Calculated properties

[GFN1-xTB (tight binding)] CuAgI₂ (P3m1): lowest optical phonon at the zone centre (negative if imaginary) = 36.83 cm⁻¹
[PET-OMAD-S (machine-learned potential)] Nb₃Hf₂CN₄ (Immm): lowest optical phonon at the zone centre (negative if imaginary) = -41.31 cm⁻¹
[DFT (PBEsol)] BiHgCa (F4̄3m): lowest optical phonon at the zone centre (negative if imaginary) = 83.52 cm⁻¹
[r2SCAN+D3(BJ)] BiTeCl (P6₃mc), +0.75% uniaxial strain along [0001]: lowest optical phonon at the zone centre (negative if imaginary) = 18.26 cm⁻¹
[PET-OMAD-S (machine-learned potential)] ZnSiN₂ (R3m), -2.25% uniaxial strain along [11-20], other dimensions held: lowest optical phonon at the zone centre (negative if imaginary) = 148.7 cm⁻¹
[MACE-MPA-0+D3(BJ) (machine-learned potential)] TaPb₂ScO₆ (Pmm2): lowest optical phonon at the zone centre (negative if imaginary) = -75.34 cm⁻¹
[PET-OMAD-S (machine-learned potential)] In₃AlSb₂As₂ (Pm): lowest optical phonon at the zone centre (negative if imaginary) = 41.21 cm⁻¹
[SevenNet-l3i5 (machine-learned potential)] SbB3O6 (C2): lowest optical phonon at the zone centre (negative if imaginary) = 117.9 cm⁻¹
[PET-OMAD-S (machine-learned potential)] PtAg3Sn4 (P2/m): lowest optical phonon at the zone centre (negative if imaginary) = 38.93 cm⁻¹
[PET-OMat-S (machine-learned potential)] NiRuGeSi (P2₁/m): lowest optical phonon at the zone centre (negative if imaginary) = 103.4 cm⁻¹
[PET-MAD-S 1.6+D3(BJ) (machine-learned potential)] YAl2N3 (P-3m1): lowest optical phonon at the zone centre (negative if imaginary) = 163.7 cm⁻¹
[r2SCAN meta-GGA] ZrSiC₂ (P3m1): lowest optical phonon at the zone centre (negative if imaginary) = 32.35 cm⁻¹
[r2SCAN meta-GGA] ZnIn2S4, sheet: lowest optical phonon at the zone centre (negative if imaginary) = 20.67 cm⁻¹
[DFT (PBE)] wurtzite GaN: lowest optical phonon at the zone centre (negative if imaginary) = 137.4 cm⁻¹, mean electronic relative permittivity = 5.991; vs measured: electronic permittivity 5.3
[DFT-LDA] GaInPAs (P3m1), +1.2% biaxial strain in the (0001) plane: lowest optical phonon at the zone centre (negative if imaginary) = 52.51 cm⁻¹
[DFT (PBE)] LaYAl2O6 (P-3m1): lowest optical phonon at the zone centre (negative if imaginary) = 99.14 cm⁻¹